Computed values

At the PBEsol level, AlBN2 in P3m1 (pressure: 4 GPa) shows a volume of 8 Å³ per atom.
At the PBEsol level, LuPb2AsS6 in P4/mmm shows a volume of 24 Å³ per atom.